Computed values

Formula; Symmetry; System; Functional; Density of states within about 0.4 eV of the Fermi energy [states/eV per atom]
W3Ge (tungsten germanide); Pm-3n, cubic; point defect C_i[0], supercell of 32 atoms; HSE06; 0.385